Calculated properties

At the PBE0-D3(BJ)//ωB97X-D3(BJ) level, gas-phase PH$_{3}$ activation by Ru(dmbd)(CO)$_{2}$ to form the oxidative addition product RuH(dmbd)(PH$_{2}$)(CO)$_{2}$ (dmbd: 2,3-dimethylbutadiene) (remark: the same calculation in ωB97M-V missed its lab check on transition metals' reaction enthalpies; a species has a lower, rearranged form) shows a ΔH of reaction at 298 K of -60.3 kJ/mol.
According to r²SCAN-D4//ωB97X-D3(BJ), the protonolysis reaction WO(NH$_{2}$)$_{2}$Cl$_{2}$(g) + NH$_{3}$(g) → WO(NH$_{2}$)$_{3}$Cl(g) + HCl(g) (remark: the same calculation in ωB97M-V missed its lab check on transition metals' reaction enthalpies) has a ΔH of reaction at 298 K of 35.3 kJ/mol.